Task: estimate the harmonic transition-state theory on r2SCAN+rVV10//rev-vdW-DF2 result for MoO2Cl2* → MoOCl2* + O* on Mo(110) precovered with 8.0 Cl/nm² (slab area 1.12 × 10⁻¹⁴ cm² per cell) (remark: the same calculation in rev-vdW-DF2 missed its lab check on clean surfaces' barriers; the saddle has no imaginary mode on a rigid slab; the layer rearranges into a higher form than its reference, and a lower one may exist; may be too fast, as any rise to the separated fragments isn't counted).
Answer: log10 of the reaction probability per collision from the gas (300 °C, if the layer doesn't block it) 0.0

Q: What does harmonic transition-state theory on r2SCAN+rVV10//rev-vdW-DF2 give for the reaction Ru(EtCp)2* → Ru(EtCp)* + (EtCp)* on Ru(0001) precovered with 0.6 (EtCp) per nm² (slab area 1.59 × 10⁻¹⁴ cm² per cell) (remark: the same calculation in rev-vdW-DF2 missed its lab check on clean surfaces' barriers; any barrier to entering the layer is left out; DFT didn't follow the whole path; may be too fast, as any rise to the separated fragments isn't counted)?
A: The log10 of the reaction probability per collision from the gas (300 °C, if the layer doesn't block it) is -1.8.